{"formula": "ZrNb3N4", "sg": "Pm-3m", "xc": "r2SCAN", "mass density [g/cm3]": 8.00, "E_hull (compound itself excluded from the hull) [meV/atom]": 185, "E_coh [eV per atom]": 6.82, "N(E_F) [per eV per atom]": 0.45}
{"formula": "Cd2Ge2Sb3P", "sg": "C2", "xc": "r2SCAN+rVV10", "mass density [g/cm3]": 5.56, "E_hull (compound itself excluded from the hull) [meV/atom]": 62, "E_coh [eV per atom]": 2.85}
{"formula": "Mn10Ge3Si3", "sg": "P-62m", "xc": "r2SCAN", "mass density [g/cm3]": 6.65, "E_hull (compound itself excluded from the hull) [meV/atom]": 13, "E_coh [eV per atom]": 3.89, "N(E_F) [per eV per atom]": 0.37}
{"formula": "SrP", "sg": "P-62m, No. 189", "xc": "r2SCAN+rVV10", "mass density [g/cm3]": 3.50, "E_hull (compound itself excluded from the hull) [meV/atom]": -19, "E_coh [eV per atom]": 4.00}
{"formula": "Mn2FeB2", "sg": "Cmmm, No. 65", "xc": "r2SCAN", "mass density [g/cm3]": 6.86, "E_hull (compound itself excluded from the hull) [meV/atom]": 67, "E_coh [eV per atom]": 5.01, "N(E_F) [per eV per atom]": 0.42}
{"formula": "Nb3P2", "sg": "P4/m", "xc": "r2SCAN", "mass density [g/cm3]": 7.11, "E_hull (compound itself excluded from the hull) [meV/atom]": 47, "E_coh [eV per atom]": 6.18, "N(E_F) [per eV per atom]": 0.50}
{"formula": "SrAu3Ge", "sg": "P4/nmm, No. 129", "xc": "r2SCAN", "mass density [g/cm3]": 11.27, "E_hull (compound itself excluded from the hull) [meV/atom]": -20, "E_coh [eV per atom]": 3.74, "N(E_F) [per eV per atom]": 0.43}
{"formula": "Ba2NdRuO6", "sg": "C2/m, No. 12", "xc": "r2SCAN+rVV10", "mass density [g/cm3]": 6.71, "E_hull (compound itself excluded from the hull) [meV/atom]": -45}